DFT results

Ba2Co2F11 [P3_2, trigonal]; r²SCAN+U; relative change in magnetic moment per unit volumetric strain, (dM/M)/(dV/V) -0.01; bulk modulus B 13.5 GPa
FeCoRh4Ga2 [P4/mmm]; r2SCAN; relative change in magnetic moment per unit volumetric strain, (dM/M)/(dV/V) 0.25; bulk modulus B 218 GPa